Computed values

InB2P2Sb (P3m1) by PET-OMat-S (machine-learned potential) -> lowest ω_opt(Γ) (< 0 if imaginary) 79.56 1/cm